Computed values

| crystal | case | functional | remark | result |
|---|---|---|---|---|
| gaseous PCl2Br | name: bromodichlorophosphine | PBE0-D3(BJ)//ωB97X-D3(BJ) | - | vertical IP 10.05 eV |
| gaseous SeMe(NCO) | name: (isocyanato)(methyl)selenium | ωB97M-V//ωB97X-D3(BJ) | not checked against measurements | vertical IP 8.67 eV; IE_ad 8.49 eV; adiabatic electron affinity Eea 1.31 eV |